DFT results

[r²SCAN+rVV10 with spin–orbit coupling] Se-substitutional Co in freestanding ML 2H-MoSe2 (remark: such values missed their lab check): transition level above valence band (+1/0) = 0.22 eV, transition level below conduction band (+1/0) = 1.24 eV, transition level relative to the vacuum level (+1/0) = -5.26 eV, transition level above valence band (0/-1) = 1.34 eV, transition level below conduction band (0/-1) = 0.12 eV, transition level relative to the vacuum level (0/-1) = -4.14 eV
[transition-state theory on rev-vdW-DF2//r²SCAN+rVV10 (no better than guessing on published processes)] Mo(110) (bare) against a-Si3N4 terminated by NH2 at 4.3 per nm² and NH at 4.3 per nm², initial uptake of MoCl5 after the inhibitor trimethoxy(phenyl)silane (100 Pa; a layer with a one-molecule gap in each cell wherever it stays), precursor at 10 Pa (remark: this method missed its lab check on sticking probabilities; first steps on ideal surfaces, not a film's selectivity; one patch of a glass that a learned potential made; the limits are for a further step that takes 1 s or no time; the slab has a lower form; this approach missed its lab check on selectivity; uptake on Mo(110) may be too high; uptake on Si3N4 may be too high): lower limit of log10 of the uptake rate on Mo(110) over that on Si3N4 (550 °C) = 0.4, upper limit of log10 of the uptake rate on Mo(110) over that on Si3N4 (550 °C) = 1.4